First-principles data

r²SCAN gives interstitial H (H<sub>i</sub>) in cubic CoSi<sub>2</sub> (Fm-3m, No. 225) (at 1 bar H<sub>2</sub>, assuming no compound formation) (remark: not checked against measurements) a base-10 logarithm of the solid solubility of hydrogen at 100 °C in atoms per matrix atom of -15.7, a base-10 logarithm of the solid solubility of hydrogen at 400 °C in atoms per matrix atom of -10.0 and a base-10 logarithm of the solid solubility of hydrogen at 800 °C in atoms per matrix atom of -7.3.